DFT results

According to PBE0-D3(BJ), the gas-phase reaction TeCl(NEtMe) → TeCl + NEtMe (remark: not checked against measurements; spin-orbit coupling is treated only roughly) has a bond dissociation enthalpy at 298 K of 186.7 kJ/mol and a reaction entropy at 298 K and 1 bar of 170 J/(mol K).